DFT results

With harmonic transition-state theory on RPBE//rev-vdW-DF2, we obtain for the reaction Ru(tmm)(CO)3* → Ru(CO)3* + tmm* on Ru(0001) precovered with 3.1 tmm per nm² (1.59 nm² cell, tmm: trimethylenemethane) (remark: only an estimate, as no saddle converged; may be too fast, as any rise to the separated fragments isn't counted; the reactant is unbound in this method, so this means little) a log10 of the forward rate coefficient in s⁻¹ at 200 °C of -50.5, a log10 of the forward rate coefficient in s⁻¹ at 300 °C of -40.2 and a log10 of the forward rate coefficient in s⁻¹ at 400 °C of -32.9.